GGA-PBEsol predicts that AlBiLaO6Sc (Pm) has a mean distance from the Al site to its 5 nearest neighbours of 1.882 Å.
GGA-PBE gives Al2Ge2O7 (C2/c) a mean distance from the Al site to its 5 nearest neighbours of 1.862 Å.